SnCuO2 [P4mm] by LDA -> softest optical mode frequency at q = 0 (negative if unstable) 151.3 cm^-1